When a chlorine interstitial defect (Cl_i) in CoSi2 (space group Fm-3m) is calculated with r²SCAN (remark: not checked against measurements; a host atom left its site as it relaxed; may depend on the cell's size), the formation energy relative to the most stable Cl site in the extreme Co-rich limit, where a native defect has zero formation energy is 2.78 eV, the formation energy relative to the most stable Cl site in the extreme Si-rich limit, where a native defect has zero formation energy is 3.51 eV and the formation energy relative to the most stable Cl site, at the midpoint of the chemical potential range is 3.04 eV.